| Compound | Symmetry | Theory | Result |
|---|---|---|---|
| Co$_{2}$Fe$_{3}$V | #12 | r2SCAN meta-GGA | average atomic basin volume of vanadium from Bader analysis 9.8 Å^3; average atomic basin volume of iron from Bader analysis 11.6 Å^3; average atomic basin volume of cobalt from Bader analysis 12.6 Å^3 |
| ScSnTe3 | P21/m | r²SCAN+rVV10 | ħω_p 2.15 eV; root-mean-square Fermi velocity 4.07 ×10⁵ m/s; ρ$_{0}$ × λ 45.5 ×10⁻¹⁶ Ω m²; minimum unscreened plasma frequency 1.53 eV; largest intraband plasma frequency 2.48 eV; ρλ product along the best axis 34.1 ×10⁻¹⁶ Ω m² |
| Co$_{6}$GeZn$_{5}$ | #10 | r2SCAN meta-GGA | mean net atomic charge of Co from Bader analysis -0.04 e; mean net atomic charge of Zn from Bader analysis 0.10 e; mean net atomic charge of Ge from Bader analysis -0.25 e |
| FeKO$_{4}$Si | #173 | r²SCAN+U | hole effective mass in the ab plane 7.6 m_0; effective mass of holes in the c direction 16 m_0 |